Calculated properties

formula & symmetry & case & functional & remark & result \\
\hline
B$_{2}$LaRu$_{2}$ & - & thin (010)-oriented layer, approx. thickness 9 Å, Y instead of the outermost La & HISS & - & calculated band-gap energy 0.00 eV \\
CuGePSe & R3m & - & r²SCAN & - & a-axis lattice constant 3.847 Å; cell parameter along the c axis 19.05 Å \\
CO$_{5}$Sc$_{5}$ & C2/m & - & GGA-PBEsol & - & electronic density of states near the Fermi level (within about 0.4 eV) 0.178 states/eV per atom \\
Hf$_{2}$N$_{3}$NbZr(11$\bar{2}$0) & R3m & 4.8-Å-thick slab & BEEF-vdW & doubtful: it includes the strain energy of another functional's geometry & surface formation energy 2.20 J/m2 \\
BeS$_{5}$Zn$_{4}$(100) & I$\bar{4}$m2 & 3.7-Å-thick slab & mBEEF & - & valence band maximum below the vacuum level 6.48 eV \\
Co2PtNi2 & I4/mmm & (110) surface, 5.5 Å film & r²SCAN & - & net magnetic moment μ 1.19 μ_B/atom \\
NbTaW$_{4}$ & P$\bar{3}$m1 & - & r2SCAN+SOC & doubtful: it includes the strain energy of another functional's geometry & formation enthalpy -0.07 eV/atom \\
Au$_{3}$Cu$_{3}$Ga & P6$_{3}$/m & - & GGA-PBEsol & - & cell volume per atom 14.6 Å^3/atom \\
AlAs$_{4}$BGa$_{2}$(010) & Cm & 7.7-Å-thick slab & GGA-PBEsol & - & surface formation energy 0.66 J/m2 \\
naquite (iron monosilicide) & - & Sc$_{\mathrm{Fe}}$ center, 1 of 32 replaced & SevenNet-l3i5+D3(BJ) (machine-learned potential) & - & substitution energy E$_{sub}$ 0.80 eV \\
Ru4Ir & R-3m & - & r²SCAN & - & calculated band-gap energy 0.00 eV \\
Mo$_{2}$W$_{3}$(0001) & R$\bar{3}$m & 9.1-Å-thick slab & MS-PBEl & - & electronic density of states near the Fermi level (within about 0.2 eV) 0.662 states/eV per atom \\
Y2MnNiO6 & C2/m & neutral Mn-on-Y antisite, 40-atom cell, from the pure elements & r²SCAN & - & formation energy E$_{f}$ 5.75 eV \\
B$_{2}$Ba$_{2}$MgS$_{6}$ & C2/m & V$_{\mathrm{B}}^{0}$ center, 33-atom simulation cell & HLE17 & - & total magnetic moment per cell 1.002 μB; highest spin magnetic moment among all atomic sites 0.228 μB \\
CaLa4Te5 & I4/mmm & neutral La-on-Ca antisite, 50-atom cell & r²SCAN & - & electronic density of states near the Fermi level (within about 0.4 eV) 0.613 states/eV per atom \\
N$_{2}$NbTa & P$\bar{6}$2m & - & PET-OMat-S (machine-learned potential) & - & G$_{H}$ 220.1 GPa; E$_{VRH}$ 541.0 GPa; second-order elastic constant C$_{11}$ 619.7 GPa; second-order elastic constant C$_{12}$ 199.4 GPa; second-order elastic constant C$_{13}$ 146.4 GPa; second-order elastic constant C$_{33}$ 778.4 GPa \\
2H-TaSe2 & P63/mmc & Zr substituting for Ta, 1 in 8 & SevenNet-0 (machine-learned potential) & doubtful: it includes the strain energy of another functional's geometry & substitution energy E$_{sub}$ -1.09 eV \\
C$_{5}$Hf$_{3}$Ti$_{2}$(010) & Immm & 9.0-Å-thick slab & r²SCAN & - & surface formation energy 1.81 J/m2 \\
AcAt$_{3}$ & - & thin (0001)-oriented layer, roughly 12 angstroms thick & sX-LDA & - & calculated band-gap energy 2.98 eV \\
Na2UF6 & P321 & neutral Na vacancy, 27-atom cell, from the pure elements & SevenNet-0+D3(BJ) (machine-learned potential) & - & formation energy E$_{f}$ 2.75 eV \\
CGe$_{4}$Si$_{4}$Sn & Cm & - & r²SCAN & - & cell volume per atom 19.9 Å^3/atom \\
BeTe$_{2}$Zn(11$\bar{2}$0) & P3m1 & 4.1-Å-thick slab & PBEsol+D3(BJ) & - & valence band maximum below the vacuum level 5.83 eV \\
In3Ga3AlAs7 & P1 & neutral Al-on-Ga antisite (site 2 of 3), 28-atom cell & DFT-LDA & - & calculated energy separation between the highest filled and lowest empty states 0.111 eV \\
C$_{4}$TiVZr$_{2}$ & R3m & Cr$_{\mathrm{V}}$ center, 1 of 4 replaced & r²SCAN & - & electronic density of states near the Fermi level (within about 0.4 eV) 0.239 states/eV per atom; spin polarization near E$_{F}$ -7.46 %; total magnetic moment per cell 1.875 μB; highest spin magnetic moment among all atomic sites 2.130 μB \\